Simulation summary

With PBEsol, we obtain for diffusion of the pair of substitutional Cl and a vacancy on N sites along the (11-22) twin boundary in WC-type TaN (remark: not checked against measurements; not relaxed in its magnetic state) a migration barrier in the easiest direction minus the bulk's of -0.63 eV and a migration barrier in the easiest direction minus the bulk's, plus the segregation energy of -5.64 eV.